DFT results

Within r2SCAN+rVV10, Be4S3O (Amm2, orthorhombic) (remark: doubtful: the cell and its end members may not have kept one structure) is found to have an energy of mixing ΔE_mix (reference states: BeO and BeS, both in space group P42/mnm) of 199.1 meV per atom.